Simulation summary

SCAN+rVV10 run on Ca2PtPd3Si4 (space group P-4m2, #115), neutral platinum antisite on the palladium site (Pt_Pd) (5-fold site), 40-atom cell, from the pure elements (remark: doubtful: it includes the strain energy of another functional's geometry) finished: formation energy E_f = -0.98 eV
HSE06 run on Mg2NiAl3 (space group P63/mmc), neutral Ni vacancy, 36-atom cell, from the pure elements (remark: doubtful: it includes the strain energy of another functional's geometry) finished: formation energy E_f = 2.50 eV
HSE06 run on BaN3Cl (space group P2_1/m, #11), neutral vacancy on the nitrogen sublattice (V_N) (2-fold site), 30-atom cell, from the pure elements finished: formation energy E_f = 0.50 eV
r²SCAN run on Ba2AuIn3Al4 (space group P-4m2, #115), neutral interstitial nitrogen (N_i), 30-atom cell, from the pure elements finished: formation energy E_f = -0.56 eV
r²SCAN run on Ba8Au5Ag (space group I-4), neutral Ba vacancy (next to 1 Ag and 2 Au), 28-atom cell, from the pure elements finished: formation energy E_f = 1.03 eV
rVV10 run on ordered Hf0.5Zr0.5S1.25Te0.75 (space group P1, #1), neutral tellurium antisite on the sulfur site (Te_S) (site 4 of 5), 24-atom cell, from the pure elements (remark: doubtful: it relaxed to a cell whose proportions differ from the given one's by over 8%) finished: formation energy E_f = 1.50 eV
HSE06 run on Zr2Al2Si2C5 (space group R-3m, #166), neutral aluminum antisite on the zirconium site (Al_Zr), 33-atom cell, from the pure elements (remark: doubtful: it includes the strain energy of another functional's geometry) finished: formation energy E_f = 2.65 eV
HSE06 run on Tl2ZnSiTe4 (space group I-42m, #121), neutral vacancy on the tellurium sublattice (V_Te), 32-atom cell, from the pure elements (remark: doubtful: it includes the strain energy of another functional's geometry) finished: formation energy E_f = 1.73 eV
MACE-MPA-0 (machine-learned potential) run on ordered Mg0.5Cd0.5S0.5Te0.5 (space group I2_12_12_1, #24), neutral vacancy on the magnesium sublattice (V_Mg), 32-atom cell, from the pure elements finished: formation energy E_f = 3.10 eV
PBEsol run on Ca2RhN2 (space group I4/mmm), neutral Ca vacancy, 25-atom cell, from the pure elements finished: formation energy E_f = 4.67 eV
PBEsol run on Co8Cu (space group I4/mmm), neutral Co vacancy (next to 11 Co and 1 Cu), 27-atom cell, Cu-rich finished: formation energy E_f = 1.93 eV
MS2 run on Ca4Mg3 (space group R-3, #148), neutral vacancy on the calcium sublattice (V_Ca) (next to 2 Ca and 6 Mg), 28-atom cell, Ca-rich (remark: doubtful: it includes the strain energy of another functional's geometry) finished: formation energy E_f = 0.84 eV
r²SCAN run on Y4InSnC2 (space group P-6m2, #187), neutral tin self-interstitial (Sn_i), 32-atom cell, from the pure elements (remark: doubtful: a reported test of magnetic order or of stability may not show what is said of it) finished: formation energy E_f = -1.03 eV
r²SCAN run on Y2IrNiAl (space group Imm2, #44), neutral vacancy on the iridium sublattice (V_Ir), 30-atom cell, from the pure elements finished: formation energy E_f = 2.71 eV
r²SCAN run on Ir3Co (space group Pmmm, #47), neutral cobalt antisite on the iridium site (Co_Ir) (next to 2 Co and 10 Ir), 32-atom cell, Ir-rich finished: formation energy E_f = 0.10 eV
HSE06 run on Nb2NiSi2 (space group Immm, #71), neutral vacancy on the niobium sublattice (V_Nb), 35-atom cell, from the pure elements (remark: doubtful: it includes the strain energy of another functional's geometry) finished: formation energy E_f = 4.13 eV